DFT results

According to PBEsol, ScAl2N3 (I-4m2) (remark: doubtful) has a directionally averaged hole effective mass (harmonic mean) of 1.770 m_0.
According to r2SCAN+rVV10, KLiHgS2 (I-4m2) has a directionally averaged hole effective mass (harmonic mean) of 0.526 m_0.